Computed values

1T-PtS2 [P-3m1] | rev-vdW-DF2 | lowest optical phonon at the zone centre (negative if imaginary): 289.4 cm⁻¹
rutile-type IrO₂ | r2SCAN | lowest optical phonon at the zone centre (negative if imaginary): 179.4 cm⁻¹
ZnMgSe₂ [P3m1, trigonal] | PBE | lowest optical phonon at the zone centre (negative if imaginary): 53.74 cm⁻¹
Al₅Ag₂Co [P3̄m1, trigonal] | EAM (force field) (remark: doubtful: it relaxed to a cell whose proportions differ from the given one's by over 8%) | lowest optical phonon at the zone centre (negative if imaginary): 32.19 cm⁻¹
SnIn₇Cu₄ [P4̄3m, cubic] | LDA | lowest optical phonon at the zone centre (negative if imaginary): 74.11 cm⁻¹
GaInSb₂ [P3m1, trigonal], +2% biaxial strain in the (0001) plane, other dimensions held | PBEsol | lowest optical phonon at the zone centre (negative if imaginary): 33.40 cm⁻¹
PbWSi₂O₈ [Pmmm, orthorhombic] | SevenNet-l3i5 (machine-learned potential) | lowest optical phonon at the zone centre (negative if imaginary): -312.9 cm⁻¹
anti-CdCl2-type Cs2O [R-3m] | PBEsol | lowest optical phonon at the zone centre (negative if imaginary): 51.49 cm⁻¹ | mean electronic relative permittivity: 4.666 | long-wavelength refractive index (mean over directions): 2.160
InPO₃ [R3m, rhombohedral] | rev-vdW-DF2 | lowest optical phonon at the zone centre (negative if imaginary): 64.51 cm⁻¹
CoNi3Ge2Si2 [Pm] | PET-OMat-S (machine-learned potential) | lowest optical phonon at the zone centre (negative if imaginary): 125.2 cm⁻¹
AuZn [Fd-3m] | PBEsol | lowest optical phonon at the zone centre (negative if imaginary): 101.4 cm⁻¹
TaS₂, two-dimensional (2D) nanosheet, +3.2% biaxial strain in its plane | BLYP | lowest optical phonon at the zone centre (negative if imaginary): 127.6 cm⁻¹
hexagonal BN | LDA | lowest optical phonon at the zone centre (negative if imaginary): 35.41 cm⁻¹
W₂Se₃S, two-dimensional (2D) nanosheet | r2SCAN | lowest optical phonon at the zone centre (negative if imaginary): 104.6 cm⁻¹
Sr2PdO3 [Immm], +1% uniaxial strain along [001] | r2SCAN | lowest optical phonon at the zone centre (negative if imaginary): -107.5 cm⁻¹
TiZrBa₂O₆ [Fm3̄m, cubic], +1.6% biaxial strain in the (110) plane | r2SCAN | lowest optical phonon at the zone centre (negative if imaginary): -96.35 cm⁻¹ | mean electronic relative permittivity: 5.146 | long-wavelength refractive index (mean over directions): 2.268
Fe₈WMoTi₂ [P3m1, trigonal] | PET-OMat-S (machine-learned potential) | lowest optical phonon at the zone centre (negative if imaginary): 80.94 cm⁻¹
MoS2, sheet, -1.5% uniaxial strain along a shortest lattice vector | PET-OMAD-S (machine-learned potential) | lowest optical phonon at the zone centre (negative if imaginary): 264.7 cm⁻¹
AgScS2 [R3m] | PET-OMat-S (machine-learned potential) | lowest optical phonon at the zone centre (negative if imaginary): 21.06 cm⁻¹
GeSi₃ [P3m1, trigonal] | PBE | lowest optical phonon at the zone centre (negative if imaginary): 86.70 cm⁻¹
LuYCl₆, two-dimensional (2D) nanosheet, +0.75% biaxial strain in its plane | PET-OMat-S (machine-learned potential) | lowest optical phonon at the zone centre (negative if imaginary): 55.40 cm⁻¹
Si2GeSn [P-4m2], +1% biaxial strain in the (001) plane | revPBE | lowest optical phonon at the zone centre (negative if imaginary): 82.71 cm⁻¹
cadmoselite (CdSe), +2% uniaxial strain along [0001] | PBE | lowest optical phonon at the zone centre (negative if imaginary): 32.39 cm⁻¹
cubic diamond (C), -1% biaxial strain in the (001) plane | r2SCAN | lowest optical phonon at the zone centre (negative if imaginary): 1340 cm⁻¹
Nb₃SnGe₄ [Pmm2, orthorhombic] | MACE-MPA-0 (machine-learned potential) | lowest optical phonon at the zone centre (negative if imaginary): -83.47 cm⁻¹
delafossite InCuO₂ | optB88-vdW | lowest optical phonon at the zone centre (negative if imaginary): 120.1 cm⁻¹
WMo3N4 [C2/m] | PBE | lowest optical phonon at the zone centre (negative if imaginary): 55.95 cm⁻¹
Pb3ZnSnS5 [I4mm] | PET-OMAD-S (machine-learned potential) | lowest optical phonon at the zone centre (negative if imaginary): -140.9 cm⁻¹
wurtzite AlN [P63mc], +2% uniaxial strain along [11-20], other dimensions held | MEAM (force field) | lowest optical phonon at the zone centre (negative if imaginary): 198.1 cm⁻¹
ZnCd₂MgTe₄ [P3m1, trigonal] | SevenNet-l3i5 (machine-learned potential) | lowest optical phonon at the zone centre (negative if imaginary): 24.29 cm⁻¹
Te2MoO9 [Cmmm] | CHGNet 0.3.0 (machine-learned potential) | lowest optical phonon at the zone centre (negative if imaginary): -177.5 cm⁻¹
4H-GeC [P63mc], +1% biaxial strain in the (0001) plane | PBEsol | lowest optical phonon at the zone centre (negative if imaginary): 117.0 cm⁻¹